First-principles data

r²SCAN run on polar orthorhombic (Pca21) Hf0.5Zr0.5O2 with Sr on 3.12% of the cation sites and W on 3.12% of the cation sites, stress-free, one quasi-random Hf15Zr15SrWO64 cell, uniform polarization reversal through the tetragonal structure (remark: not checked against measurements) finished: ΔE between final and initial polarization states, E_final − E_initial, with dopants kept on their original sites = -5.1 meV per formula unit, spontaneous polarization Ps (half the switched charge along c) = 49.9 μC/cm²
r²SCAN+rVV10 run on Pca2₁ Hf0.5Zr0.5O2 with Al on 6.25% and W on 3.12% of the cation sites, at zero stress, one Zr15Hf14Al2WO64 SQS realization, spatially uniform switching, roles of polar and spacer layers exchanged (remark: not checked against measurements) finished: ΔE between final and initial polarization states, E_final − E_initial, with dopants kept on their original sites = 8.9 meV per formula unit, spontaneous polarization Ps (half the switched charge along c) = 44.4 μC/cm²
r²SCAN+rVV10 run on polar orthorhombic (Pca21) HfO2 with Sc on 6.25% of the cation sites and compensating vacancies on 1.56% of the O sites, (111) film at +2% biaxial strain, one quasi-random Hf30Sc2O63 cell, uniform polarization reversal with the polar and spacer layers swapping roles (remark: not checked against measurements) finished: ΔE between final and initial polarization states, E_final − E_initial, with dopants kept on their original sites = 4.6 meV per formula unit, spontaneous polarization Ps (half the switched charge along c) = 44.3 μC/cm², spontaneous polarization along the film normal = 25.2 μC/cm²
r²SCAN+rVV10 run on polar orthorhombic (Pca21) ZrO2 with Sc on 12.5% of the cation sites and W on 6.25% of the cation sites, stress-free, one quasi-random Zr26Sc4W2O64 cell, uniform polarization reversal with the polar and spacer layers swapping roles (remark: not checked against measurements) finished: ΔE between final and initial polarization states, E_final − E_initial, with dopants kept on their original sites = -3.0 meV per formula unit, spontaneous polarization Ps (half the switched charge along c) = 49.1 μC/cm²
LDA run on polar orthorhombic (Pca21) HfO2 with N on 1.56% of the anion sites and H on 1.56% of the anion sites, stress-free, Hf32O62NH cell, uniform polarization reversal with the polar and spacer layers swapping roles (remark: not checked against measurements) finished: ΔE between final and initial polarization states, E_final − E_initial, with dopants kept on their original sites = 18.2 meV per formula unit, spontaneous polarization Ps (half the switched charge along c) = 56.6 μC/cm²
r²SCAN+rVV10 run on Pca2₁ Hf0.5Zr0.5O2 with Ge on 6.25% and Ce on 6.25% of the cation sites, cell relaxed to zero stress, single Hf14Zr14Ge2Ce2O64 SQS, all units switched together via the tetragonal structure (remark: not checked against measurements) finished: ΔE between final and initial polarization states, E_final − E_initial, with dopants kept on their original sites = -8.1 meV per formula unit, spontaneous polarization Ps (half the switched charge along c) = 41.3 μC/cm²
LDA run on HfO2 (polar orthorhombic Pca2₁) doped with Ho on 6.25% of the cation sublattice and charge-balanced by vacancies on 1.56% of O sites, at zero stress, one Hf30Ho2O63 SQS realization, spatially uniform switching, roles of polar and spacer layers exchanged (remark: not checked against measurements) finished: ΔE between final and initial polarization states, E_final − E_initial, with dopants kept on their original sites = 17.5 meV per formula unit, spontaneous polarization Ps (half the switched charge along c) = 51.6 μC/cm²
r²SCAN run on polar orthorhombic Hf0.5Zr0.5O2 (space group 29) with a cation-site Ti fraction of 12.5%, (111) film, 0% biaxial strain, Hf14Zr14Ti4O64 SQS cell, homogeneous polarization switching with polar and spacer layers interchanged (remark: not checked against measurements) finished: ΔE between final and initial polarization states, E_final − E_initial, with dopants kept on their original sites = -1.3 meV per formula unit, spontaneous polarization Ps (half the switched charge along c) = 45.6 μC/cm²
r²SCAN+rVV10 run on polar orthorhombic (Pca21) ZrO2 with Se on 3.12% of the anion sites, stress-free, Zr32O62Se2 cell, uniform polarization reversal through the tetragonal structure (remark: not checked against measurements; the tetragonal structure is no minimum here, so the path may pass by others) finished: ΔE between final and initial polarization states, E_final − E_initial, with dopants kept on their original sites = 0.0 meV per formula unit, spontaneous polarization Ps (half the switched charge along c) = 62.9 μC/cm²